Relaxed structures from a DFT study of these cases:
- a Ga vacancy with added H near the interface of Al2O3 on GaN(0001)
- a Ga vacancy near the interface of Al2O3 on GaN(0001)

They can include metastable forms and reference structures, such as a clean host or a free molecule. Learned potentials proposed many of the starting structures, and made any amorphous part.

A periodic cell (Al52Ga74H5N75O79), relaxed in r2SCAN:
285
Lattice="11.4785 0 0 -0.4415 11.47 0 -0.3313 -0.3754 23.6772" pbc="T T T"
N 7.862 5.503 0.038
N 0.793 10.093 0.03
N 8.739 2.463 0.105
N 2.526 4.013 0.077
N 10.954 4.792 0.119
N 6.962 8.558 0.147
N 6.539 0.178 0.225
N 0.336 1.695 0.181
N 4.749 6.27 0.166
N 1.684 7.068 0.247
N 3.905 9.37 0.186
N 10.046 7.837 0.287
N 9.153 10.893 0.28
Ga 5.16 1.49 0.669
Ga 2.159 2.201 0.693
Ga 7.355 3.743 0.673
Ga 2.544 10.633 0.736
Ga 8.299 0.738 0.845
Ga 10.474 3.016 0.762
Ga 4.312 4.474 0.75
Ga 1.223 5.249 0.798
Ga 9.576 6.009 0.8
Ga 6.555 6.755 0.771
Ga 3.481 7.578 0.814
Ga 0.342 8.363 0.828
Ga 5.67 9.834 0.823
Ga 10.966 11.344 0.787
Ga 8.683 9.087 0.88
N 5.187 1.45 2.658
N 2.114 2.213 2.659
N 10.5 2.982 2.712
N 7.396 3.735 2.673
N 4.308 4.497 2.712
N 1.227 5.271 2.739
N 6.529 6.793 2.731
N 2.54 10.631 2.7
N 10.952 11.384 2.728
N 8.285 0.7 2.771
N 9.612 6.021 2.75
N 3.436 7.568 2.75
N 0.353 8.338 2.763
N 8.72 9.094 2.8
N 5.648 9.862 2.758
Ga 3.431 0.947 3.333
Ga 0.356 1.709 3.345
Ga 5.64 3.221 3.332
Ga 6.506 0.192 3.366
Ga 8.728 2.49 3.367
Ga 2.548 3.984 3.357
Ga 10.942 4.756 3.385
Ga 7.84 5.505 3.359
Ga 4.761 6.28 3.357
Ga 1.673 7.051 3.389
Ga 10.056 7.809 3.384
Ga 6.954 8.575 3.404
Ga 3.866 9.364 3.364
Ga 0.795 10.124 3.39
Ga 9.177 10.889 3.385
N 6.514 0.185 5.316
N 3.423 0.95 5.285
N 0.353 1.712 5.293
N 8.742 2.472 5.324
N 5.643 3.229 5.293
N 2.54 3.995 5.317
N 10.942 4.757 5.339
N 7.849 5.521 5.312
N 4.756 6.297 5.312
N 1.66 7.052 5.338
N 10.061 7.814 5.334
N 6.961 8.593 5.348
N 3.862 9.359 5.312
N 0.781 10.12 5.335
N 9.176 10.881 5.324
Ga 5.18 1.451 5.949
Ga 4.315 4.505 5.926
Ga 11.386 -0.065 5.981
Ga 8.29 0.681 5.959
Ga 2.104 2.209 5.967
Ga 10.513 2.966 5.978
Ga 7.408 3.739 5.95
Ga 1.224 5.269 5.988
Ga 9.611 6.03 5.966
Ga 6.529 6.799 5.95
Ga 3.428 7.575 5.953
Ga 0.343 8.339 5.964
Ga 8.743 9.098 5.969
Ga 5.623 9.874 5.962
Ga 2.537 10.644 5.976
N 11.288 0.03 7.865
N 8.28 0.668 7.912
N 5.18 1.461 7.896
N 2.102 2.214 7.93
N 10.519 2.974 7.938
N 7.419 3.741 7.9
N 4.315 4.517 7.871
N 9.61 6.031 7.917
N 6.542 6.812 7.895
N 3.425 7.574 7.903
N 0.33 8.267 7.919
N 8.758 9.089 7.92
N 5.625 9.877 7.91
N 2.658 10.678 7.871
N 1.219 5.273 7.961
H 0.557 9.209 8.255
Ga 8.744 2.448 8.536
Ga 5.636 3.24 8.505
Ga 2.573 3.984 8.545
Ga 4.77 6.303 8.492
Ga 6.976 8.612 8.519
Ga 6.498 0.198 8.558
Ga 3.402 0.926 8.596
Ga 0.363 1.659 8.623
Ga 10.909 4.759 8.584
Ga 7.847 5.527 8.557
Ga 1.692 7.056 8.597
Ga 10.048 7.793 8.606
Ga 3.831 9.362 8.56
Ga 9.214 10.87 8.576
N 5.634 3.255 10.429
N 4.783 6.322 10.414
N 6.998 8.661 10.448
N 6.485 0.247 10.504
N 3.401 0.924 10.548
N 8.742 2.449 10.475
N 2.604 3.971 10.507
N 7.818 5.529 10.519
N 3.86 9.37 10.493
N 9.215 10.883 10.52
N 0.351 1.641 10.62
N 10.878 4.743 10.557
N 1.701 7.018 10.57
N 10.073 7.745 10.55
N 0.817 9.985 10.814
Ga 7.395 3.715 11.049
Ga 1.227 5.207 11.012
Ga 10.476 2.925 11.136
Ga 4.38 4.557 11.07
Ga 6.515 6.865 11.07
Ga 3.49 7.586 11.099
Ga 8.783 9.11 11.099
Ga 5.641 9.918 11.058
Ga 8.281 0.667 11.171
Ga 5.146 1.523 11.171
Ga 2.127 2.208 11.212
Ga 2.545 10.61 11.226
Ga 9.535 6.013 11.28
Ga 0.344 8.216 11.289
Ga -0.507 11.278 11.257
H 8.313 0.614 12.706
O 1.103 5.025 12.844
O 6.597 7.374 12.835
O 4.801 1.951 12.942
O 7.322 3.375 12.875
O 4.776 4.782 12.911
O 3.887 7.499 12.899
O 9.085 8.963 12.928
O 5.367 9.976 12.879
O 1.836 2.456 13.053
O 10.392 3.001 13.076
O 9.039 6.126 13.139
O -0.249 10.732 13.103
O 2.595 10.865 13.127
O 0.217 7.837 13.2
Al 5.607 3.319 13.741
Al 8.153 7.669 13.666
Al 0.502 3.585 13.791
Al 5.311 8.36 13.809
Al 8.729 2.901 13.882
Al 4.027 6.055 13.928
Al 4.207 10.866 13.934
Al 0.838 6.365 13.955
Al 10.579 9.199 14.08
Al 1.153 11.165 14.315
Al 2.836 2.423 14.541
O 8.642 1.33 14.75
O -0.296 5.226 14.832
O 2.428 6.194 14.772
Al 9.339 5.73 14.92
O 6.974 8.61 14.856
O 5.516 0.474 15.012
O 4.113 3.623 14.997
O 4.274 9.405 14.977
O 5.091 6.843 15.065
O 9.648 7.622 15.11
O 0.402 0.802 15.153
O 6.64 2.981 15.229
O 8.976 4.009 15.189
O 0.72 9.652 15.239
O 9.444 10.244 15.22
O 3.01 0.785 15.265
Al 10.135 0.503 15.364
O 1.347 3.162 15.368
Al 7.01 1.176 15.588
O 7.534 5.937 15.657
Al 7.961 9.637 15.945
Al 6.505 7.312 16.131
Al 7.461 4.218 16.294
Al 4.481 0.849 16.502
Al 2.417 6.494 16.518
Al 0.622 1.97 16.632
Al -0.161 5.052 16.633
O 7.245 11.091 16.552
Al 4.347 3.976 16.729
Al 4.072 9.157 16.665
O 10.323 1.428 16.845
O 2.581 8.223 16.847
O 0.745 6.479 16.914
Al 0.982 9.126 16.895
O 9.73 5.822 16.965
Al 9.625 7.608 17.024
O 7.973 8.271 17.089
O 6.139 1.44 17.206
O 3.816 2.385 17.29
O 5.924 4.532 17.374
O 3.234 5.224 17.424
O 5.328 8.052 17.352
O 10.775 8.903 17.436
O -0.028 3.543 17.515
O 3.97 10.755 17.457
O 8.501 3.817 17.778
Al 9.564 2.459 18.026
Al 7.143 0.369 18.075
O 1.502 1.393 18.114
O 1.559 9.867 18.481
Al 9.06 5.359 18.698
O 8.49 1.189 18.756
Al 3.307 2.332 18.978
O 9.699 7.227 19.004
Al 5.07 7.68 19.067
Al 10.266 9.304 19.118
Al 1.526 -0.012 19.21
Al 5.894 4.645 19.202
O 5.901 10.797 19.249
O 2.13 3.682 19.349
O -0.635 11.021 19.314
Al 0.306 3.467 19.39
Al 2.926 5.325 19.376
O 4.648 6.015 19.43
O 3.745 8.816 19.422
O 8.676 10.123 19.351
Al 4.086 10.658 19.357
O 10.559 2.196 19.51
O 10.706 4.961 19.455
O 1.675 6.648 19.463
O 3.394 0.613 19.6
Al 9.855 0.501 19.678
O 4.809 3.279 19.676
O 7.536 5.214 19.708
Al 1.942 8.452 19.652
Al -0.194 6.669 19.815
O 6.498 8.096 19.938
Al 7.108 9.691 19.864
O 0.114 8.508 20.079
O 1.578 -0.272 21.137
O 6.728 2.089 21.342
O 0.534 3.624 21.313
O 3.042 5.14 21.303
O 3.976 10.627 21.322
O 9.316 0.631 21.411
O 3.401 2.293 21.549
O 5.806 4.777 21.534
O 2.038 8.658 21.471
Al 5.239 2.946 21.557
O 8.96 3.861 21.579
O 10.785 6.323 21.557
O 7.235 9.763 21.634
Al 3.164 0.464 21.674
Al 7.602 5.136 21.651
O 8.021 6.925 21.726
O 4.827 7.648 21.742
O 10.021 9.267 21.735
Al 0.473 9.598 21.76
Al 8.345 2.136 21.894
Al 2.232 3.648 21.868
Al 10.606 4.524 21.913
Al 6.629 8.072 21.887
Al 4.476 5.901 21.98
Al 3.664 9.01 22.01
Al 9.629 7.53 22.139
Al 8.759 10.481 22.14
H -0.018 1.3 22.837
H 6.242 -0.227 22.881
H 1.348 6.719 22.904
N 3.093 0.517 23.646
N 5.259 2.872 23.648

A periodic cell (Al52Ga74H5N75O79), relaxed in r2SCAN:
285
Lattice="11.4785 0 0 -0.4415 11.47 0 -0.3313 -0.3754 23.6772" pbc="T T T"
N 7.862 5.503 0.038
N 0.793 10.094 0.031
N 8.74 2.463 0.108
N 2.525 4.012 0.078
N 10.954 4.792 0.122
N 6.962 8.559 0.148
N 6.539 0.179 0.226
N 0.335 1.694 0.187
N 4.749 6.27 0.165
N 1.684 7.068 0.246
N 3.906 9.371 0.186
N 10.045 7.838 0.288
N 9.154 10.894 0.282
Ga 5.16 1.49 0.669
Ga 2.158 2.201 0.697
Ga 7.355 3.744 0.673
Ga 2.545 10.633 0.739
Ga 8.298 0.739 0.847
Ga 10.474 3.016 0.767
Ga 4.312 4.475 0.751
Ga 1.224 5.25 0.8
Ga 9.576 6.01 0.803
Ga 6.555 6.756 0.771
Ga 3.481 7.578 0.814
Ga 0.343 8.363 0.828
Ga 5.67 9.834 0.823
Ga 10.966 11.343 0.794
Ga 8.683 9.088 0.882
N 5.186 1.451 2.657
N 2.111 2.213 2.664
N 10.5 2.983 2.718
N 7.395 3.737 2.672
N 4.306 4.498 2.711
N 1.226 5.272 2.741
N 6.529 6.794 2.73
N 3.436 7.568 2.748
N 2.54 10.63 2.701
N 10.953 11.382 2.737
N 8.285 0.701 2.774
N 9.612 6.023 2.751
N 0.354 8.338 2.762
N 8.72 9.097 2.803
N 5.649 9.863 2.758
Ga 3.43 0.947 3.333
Ga 0.354 1.709 3.349
Ga 5.639 3.223 3.332
Ga 6.504 0.192 3.366
Ga 8.725 2.493 3.368
Ga 2.547 3.986 3.36
Ga 10.942 4.759 3.388
Ga 7.84 5.507 3.361
Ga 4.761 6.281 3.358
Ga 1.672 7.053 3.392
Ga 10.059 7.812 3.388
Ga 6.954 8.575 3.405
Ga 3.868 9.363 3.365
Ga 0.798 10.117 3.397
Ga 9.174 10.89 3.389
N 6.512 0.185 5.316
N 3.422 0.951 5.283
N 0.347 1.705 5.306
N 8.74 2.475 5.325
N 5.643 3.23 5.291
N 2.538 3.994 5.319
N 10.943 4.758 5.342
N 7.849 5.522 5.311
N 4.757 6.296 5.311
N 1.665 7.051 5.335
N 10.06 7.816 5.331
N 6.962 8.593 5.347
N 3.866 9.356 5.309
N 0.785 10.113 5.342
N 9.178 10.885 5.336
Ga 11.389 -0.075 5.95
Ga 5.179 1.452 5.949
Ga 4.314 4.506 5.926
Ga 8.282 0.685 5.958
Ga 2.107 2.208 5.967
Ga 10.508 2.972 5.976
Ga 7.405 3.743 5.95
Ga 1.226 5.275 5.994
Ga 9.612 6.035 5.969
Ga 6.528 6.798 5.95
Ga 3.428 7.575 5.955
Ga 0.345 8.334 6.01
Ga 8.744 9.093 5.97
Ga 5.624 9.872 5.963
Ga 2.547 10.638 5.976
N 11.352 -0.038 7.902
N 8.29 0.668 7.912
N 5.187 1.47 7.894
N 2.101 2.209 7.932
N 10.519 2.954 7.939
N 7.417 3.739 7.9
N 4.316 4.517 7.871
N 9.592 6.011 7.918
N 6.538 6.81 7.895
N 3.427 7.573 7.904
N 0.305 8.168 7.905
N 8.76 9.086 7.922
N 5.636 9.876 7.911
N 2.693 10.69 7.861
N 1.223 5.256 7.965
H 0.125 10.744 8.219
Ga 8.737 2.451 8.539
Ga 5.636 3.244 8.506
Ga 2.58 3.982 8.547
Ga 4.764 6.306 8.491
Ga 6.976 8.607 8.518
Ga 6.501 0.202 8.551
Ga 3.421 0.929 8.592
Ga 0.364 1.693 8.629
Ga 10.907 4.757 8.576
Ga 7.836 5.526 8.56
Ga 1.678 7.085 8.595
Ga 10.073 7.789 8.599
Ga 3.831 9.362 8.552
Ga 9.175 10.865 8.576
N 5.63 3.255 10.432
N 4.78 6.321 10.415
N 6.994 8.66 10.449
N 6.482 0.248 10.502
N 3.398 0.923 10.547
N 8.737 2.449 10.478
N 2.604 3.969 10.508
N 7.811 5.527 10.522
N 3.856 9.369 10.49
N 9.208 10.883 10.517
N 0.346 1.641 10.618
N 10.875 4.741 10.554
N 1.701 7.017 10.575
N 10.063 7.739 10.551
N 0.798 9.991 10.83
Ga 1.226 5.207 11.006
Ga 10.47 2.93 11.138
Ga 7.39 3.716 11.051
Ga 4.378 4.558 11.072
Ga 6.511 6.864 11.071
Ga 3.487 7.585 11.098
Ga 8.779 9.102 11.095
Ga 5.636 9.917 11.053
Ga 8.271 0.668 11.174
Ga 5.142 1.523 11.172
Ga 2.128 2.208 11.21
Ga 2.549 10.608 11.219
Ga 9.53 6.011 11.277
Ga 0.333 8.203 11.277
Ga -0.53 11.289 11.266
H 8.319 0.605 12.707
O 1.101 5.019 12.84
O 6.596 7.374 12.836
O 4.79 1.953 12.945
O 7.318 3.37 12.876
O 4.776 4.782 12.914
O 3.889 7.503 12.899
O 9.086 8.963 12.926
O 5.367 9.979 12.876
O 1.833 2.448 13.049
O 10.391 2.998 13.077
O 9.038 6.124 13.141
O -0.238 10.724 13.091
O 2.594 10.86 13.121
O 0.218 7.835 13.195
Al 5.605 3.318 13.743
Al 8.152 7.668 13.663
Al 0.503 3.582 13.791
Al 5.312 8.364 13.807
Al 8.726 2.902 13.884
Al 4.029 6.059 13.926
Al 4.207 10.867 13.932
Al 0.839 6.362 13.95
Al 10.581 9.187 14.082
Al 1.16 11.161 14.317
Al 2.843 2.417 14.531
O 8.642 1.329 14.748
O -0.293 5.222 14.832
O 2.429 6.192 14.768
Al 9.341 5.73 14.92
O 6.976 8.611 14.854
O 5.517 0.476 15.011
O 4.114 3.617 14.998
O 4.276 9.408 14.976
O 0.4 0.796 15.144
O 5.091 6.845 15.066
O 9.653 7.623 15.108
O 6.641 2.981 15.23
O 8.975 4.009 15.189
O 0.72 9.647 15.236
O 9.447 10.244 15.213
O 3.012 0.777 15.259
Al 10.134 0.503 15.364
O 1.353 3.155 15.363
Al 7.012 1.176 15.589
O 7.534 5.937 15.659
Al 7.964 9.636 15.942
Al 6.506 7.313 16.131
Al 7.461 4.218 16.294
Al 4.484 0.848 16.503
Al 2.42 6.495 16.514
Al 0.625 1.971 16.628
Al -0.158 5.057 16.634
O 7.25 11.091 16.551
Al 4.346 3.973 16.729
Al 4.075 9.158 16.665
O 10.326 1.432 16.84
O 2.585 8.223 16.843
O 0.746 6.489 16.905
Al 0.982 9.118 16.892
O 9.732 5.822 16.963
Al 9.626 7.609 17.025
O 7.975 8.272 17.087
O 6.142 1.438 17.206
O 3.818 2.382 17.29
O 5.924 4.531 17.374
O 3.232 5.223 17.421
O 5.33 8.053 17.352
O 10.774 8.905 17.434
O -0.021 3.546 17.511
O 3.972 10.755 17.458
O 8.503 3.817 17.777
Al 9.566 2.46 18.024
Al 7.146 0.367 18.074
O 1.503 1.389 18.107
O 1.558 9.863 18.478
Al 9.061 5.36 18.697
O 8.493 1.189 18.753
Al 3.31 2.332 18.98
O 9.7 7.228 19.001
Al 5.071 7.681 19.068
Al 10.267 9.306 19.117
Al 1.528 -0.014 19.206
Al 5.894 4.645 19.203
O 5.903 10.798 19.249
O 2.132 3.68 19.347
O -0.634 11.022 19.312
Al 0.308 3.47 19.389
O 10.708 4.963 19.449
Al 2.926 5.325 19.375
O 4.647 6.016 19.427
O 3.745 8.817 19.422
O 8.677 10.124 19.35
Al 4.087 10.659 19.358
O 10.562 2.197 19.507
O 1.674 6.648 19.461
O 3.394 0.612 19.598
Al 9.858 0.503 19.679
O 4.811 3.278 19.676
O 7.537 5.214 19.707
Al 1.942 8.452 19.652
Al -0.194 6.67 19.816
O 6.499 8.097 19.938
Al 7.109 9.691 19.866
O 0.113 8.508 20.079
O 1.578 -0.272 21.136
O 6.73 2.09 21.343
O 0.534 3.627 21.312
O 3.043 5.14 21.302
O 3.976 10.628 21.322
O 9.318 0.632 21.412
O 3.401 2.292 21.548
O 5.806 4.778 21.531
O 2.038 8.658 21.471
Al 5.24 2.946 21.558
O 8.962 3.861 21.58
O 10.784 6.323 21.557
O 7.237 9.764 21.635
Al 3.163 0.464 21.675
Al 7.603 5.137 21.652
O 8.021 6.926 21.725
O 4.827 7.648 21.741
O 10.022 9.268 21.736
Al 0.473 9.599 21.762
Al 8.346 2.137 21.897
Al 2.233 3.649 21.869
Al 10.607 4.524 21.917
Al 6.63 8.073 21.888
Al 4.476 5.901 21.98
Al 3.664 9.01 22.01
Al 9.629 7.531 22.141
Al 8.761 10.482 22.142
H -0.019 1.298 22.842
H 6.243 -0.226 22.882
H 1.349 6.718 22.903
N 3.092 0.518 23.647
N 5.259 2.872 23.647

A periodic cell (Al52Ga74H5N75O79, charge +1, net moment 1 μB), relaxed in r2SCAN:
285
Lattice="11.4785 0 0 -0.4415 11.47 0 -0.3313 -0.3754 23.6772" pbc="T T T"
N 7.872 5.505 0.041
N 0.8 10.099 0.03
N 8.75 2.464 0.115
N 2.535 4.012 0.072
N 10.963 4.791 0.127
N 6.968 8.561 0.15
N 6.545 0.182 0.226
N 0.341 1.697 0.186
N 4.755 6.273 0.166
N 1.69 7.072 0.246
N 3.912 9.375 0.188
N 10.053 7.841 0.289
N 9.161 10.897 0.279
Ga 5.166 1.492 0.667
Ga 2.161 2.203 0.696
Ga 7.364 3.747 0.676
Ga 4.317 4.479 0.749
Ga 2.549 10.638 0.738
Ga 8.304 0.738 0.849
Ga 10.482 3.016 0.774
Ga 1.233 5.252 0.795
Ga 9.584 6.013 0.801
Ga 6.562 6.758 0.772
Ga 3.487 7.582 0.812
Ga 0.349 8.369 0.828
Ga 5.676 9.838 0.822
Ga 10.97 11.348 0.792
Ga 8.689 9.093 0.88
N 5.183 1.459 2.656
N 2.105 2.219 2.666
N 10.498 2.987 2.724
N 7.39 3.744 2.673
N 4.302 4.505 2.711
N 1.224 5.28 2.737
N 9.607 6.029 2.749
N 6.525 6.802 2.732
N 3.434 7.577 2.749
N 2.535 10.638 2.704
N 10.947 11.391 2.733
N 8.282 0.705 2.776
N 0.35 8.347 2.763
N 8.715 9.107 2.803
N 5.644 9.87 2.758
Ga 3.428 0.956 3.324
Ga 5.634 3.23 3.327
Ga 6.5 0.2 3.361
Ga 0.347 1.709 3.359
Ga 8.719 2.499 3.362
Ga 2.542 3.994 3.352
Ga 10.938 4.767 3.379
Ga 7.834 5.514 3.357
Ga 4.756 6.289 3.354
Ga 1.669 7.06 3.381
Ga 10.05 7.818 3.374
Ga 6.948 8.584 3.401
Ga 3.865 9.371 3.359
Ga 0.785 10.132 3.391
Ga 9.175 10.9 3.398
N 6.493 0.197 5.315
N 3.41 0.96 5.284
N 0.332 1.708 5.316
N 8.719 2.488 5.319
N 5.625 3.242 5.292
N 2.524 4.009 5.315
N 10.928 4.775 5.335
N 7.831 5.535 5.313
N 4.739 6.311 5.313
N 1.651 7.064 5.331
N 10.042 7.827 5.324
N 6.942 8.606 5.348
N 3.852 9.371 5.315
N 0.768 10.129 5.341
N 9.167 10.897 5.345
Ga 8.265 0.698 5.948
Ga 5.166 1.467 5.941
Ga 2.09 2.224 5.949
Ga 7.387 3.755 5.943
Ga 4.299 4.52 5.918
Ga 6.511 6.813 5.945
Ga 3.412 7.588 5.948
Ga 0.326 8.352 5.946
Ga 2.531 10.652 5.92
Ga 11.375 -0.072 6.039
Ga 10.488 2.986 5.955
Ga 1.207 5.287 5.978
Ga 9.593 6.047 5.956
Ga 8.724 9.106 5.955
Ga 5.612 9.888 5.959
N 8.226 0.693 7.903
N 5.128 1.472 7.897
N 2.08 2.237 7.916
N 10.475 3.008 7.915
N 7.378 3.757 7.899
N 4.29 4.537 7.867
N 9.57 6.049 7.915
N 6.51 6.833 7.897
N 3.396 7.599 7.913
N 0.268 8.15 7.872
N 8.717 9.101 7.91
N 5.578 9.9 7.923
N 2.554 10.675 7.878
N 11.333 -0.038 7.956
N 1.192 5.295 7.962
H 1.587 10.461 8.144
Ga 0.314 1.704 8.524
Ga 8.706 2.467 8.514
Ga 5.602 3.251 8.497
Ga 2.55 4.01 8.526
Ga 7.809 5.541 8.545
Ga 4.742 6.321 8.485
Ga 6.94 8.637 8.507
Ga 9.159 10.898 8.495
Ga 6.461 0.228 8.555
Ga 3.383 0.971 8.584
Ga 10.874 4.785 8.563
Ga 1.671 7.081 8.608
Ga 10.003 7.821 8.595
Ga 3.816 9.376 8.559
N 5.586 3.26 10.432
N 4.744 6.348 10.413
N 6.959 8.682 10.447
N 6.416 0.272 10.519
N 0.316 1.721 10.538
N 8.702 2.463 10.461
N 2.576 4.007 10.489
N 10.849 4.773 10.547
N 7.783 5.537 10.514
N 3.766 9.405 10.515
N 9.127 10.888 10.471
N 3.331 0.915 10.552
N 1.655 7.075 10.599
N 10.038 7.767 10.551
Ga 11.309 -0.065 10.903
Ga 7.352 3.725 11.039
Ga 1.195 5.228 11.011
Ga 5.601 9.931 11.049
Ga 10.425 2.969 11.117
Ga 4.351 4.58 11.068
Ga 6.487 6.877 11.054
Ga 3.462 7.6 11.127
Ga 8.746 9.121 11.111
Ga 8.215 0.697 11.161
Ga 5.078 1.55 11.196
Ga 2.087 2.248 11.166
Ga 9.497 6.015 11.273
Ga 0.257 8.151 11.393
Ga 2.55 10.651 11.358
N 0.634 10.087 11.53
H 8.294 0.586 12.689
O 1.103 4.986 12.839
O 6.622 7.354 12.822
O 7.292 3.348 12.862
O 4.785 4.797 12.901
O 3.901 7.505 12.916
O 9.146 8.936 12.93
O 5.419 9.941 12.88
O 0.07 10.547 12.887
O 4.672 2.025 12.975
O 1.826 2.417 12.995
O 10.377 2.986 13.051
O 9.06 6.113 13.149
O 2.703 10.851 13.211
O 0.223 7.759 13.266
Al 8.171 7.647 13.653
Al 5.604 3.344 13.757
Al 0.512 3.521 13.772
Al 5.36 8.32 13.817
Al 8.713 2.892 13.87
Al 4.049 6.048 13.936
Al 0.862 6.285 13.998
Al 4.311 10.802 13.974
Al 10.606 9.044 14.183
Al 2.93 2.39 14.421
Al 1.273 11.139 14.384
O 8.637 1.309 14.715
O 2.461 6.156 14.778
O 7.022 8.581 14.843
O -0.279 5.168 14.852
Al 9.361 5.703 14.939
O 5.517 0.502 15.001
O 0.385 0.738 14.973
O 4.135 3.633 15.003
O 4.366 9.374 15.013
O 5.133 6.822 15.061
O 9.694 7.607 15.13
O 6.653 2.974 15.225
O 8.974 3.988 15.177
O 0.73 9.618 15.244
O 9.482 10.228 15.169
Al 10.14 0.496 15.312
O 3 0.794 15.299
O 1.403 3.098 15.301
Al 7.025 1.172 15.586
O 7.565 5.926 15.666
Al 8.001 9.62 15.929
Al 6.538 7.298 16.145
Al 7.474 4.202 16.3
Al 4.486 0.856 16.526
Al 2.449 6.494 16.517
O 7.27 11.073 16.519
Al 0.686 1.951 16.563
Al 4.351 3.969 16.738
Al -0.127 5.063 16.655
Al 4.114 9.145 16.7
O 10.38 1.458 16.75
O 0.755 6.536 16.847
O 2.622 8.216 16.828
Al 0.994 9.06 16.908
O 9.753 5.803 16.962
Al 9.638 7.586 17.07
O 7.995 8.264 17.082
O 6.169 1.42 17.203
O 3.851 2.385 17.331
O 5.94 4.524 17.375
O 3.233 5.215 17.43
O 5.359 8.025 17.364
O 10.774 8.903 17.438
O 0.057 3.541 17.489
O 3.994 10.751 17.459
O 8.535 3.792 17.769
O 1.498 1.3 18.01
Al 9.617 2.437 17.98
Al 7.179 0.342 18.058
O 1.571 9.828 18.475
O 8.549 1.159 18.696
Al 9.085 5.325 18.7
Al 3.418 2.344 19.046
O 9.713 7.204 18.995
Al 5.091 7.667 19.084
Al 10.287 9.308 19.128
Al 1.548 -0.028 19.17
Al 5.927 4.646 19.206
O 5.928 10.79 19.241
O 8.693 10.113 19.349
O -0.613 11.011 19.321
Al 0.345 3.457 19.372
O 2.175 3.646 19.357
O 10.747 4.953 19.42
Al 2.94 5.317 19.381
O 4.665 6 19.428
O 1.685 6.636 19.444
O 3.763 8.808 19.412
Al 4.111 10.652 19.365
O 10.6 2.184 19.47
O 3.41 0.606 19.585
Al 9.885 0.501 19.677
O 4.879 3.27 19.699
O 7.565 5.202 19.706
Al 1.958 8.44 19.66
Al -0.183 6.658 19.822
O 6.52 8.088 19.944
Al 7.128 9.683 19.87
O 0.125 8.489 20.082
O 1.6 -0.282 21.124
O 0.549 3.622 21.302
O 3.058 5.136 21.298
O 3.991 10.623 21.317
O 9.336 0.635 21.403
O 6.752 2.075 21.356
O 3.424 2.288 21.526
O 5.828 4.783 21.542
O 2.052 8.649 21.472
Al 5.275 2.947 21.586
O 8.98 3.856 21.579
O 10.786 6.307 21.552
O 7.25 9.764 21.637
Al 3.173 0.458 21.673
Al 7.623 5.137 21.661
O 8.035 6.925 21.728
O 4.838 7.647 21.737
O 10.035 9.267 21.732
Al 0.487 9.601 21.762
Al 8.366 2.134 21.907
Al 2.247 3.642 21.861
Al 10.624 4.511 21.926
Al 6.643 8.072 21.893
Al 4.49 5.9 21.983
Al 3.676 9.008 22.015
Al 9.642 7.529 22.141
Al 8.774 10.483 22.139
H -0.016 1.303 22.842
H 6.252 -0.222 22.882
H 1.356 6.724 22.903
N 3.098 0.522 23.644
N 5.268 2.876 23.648
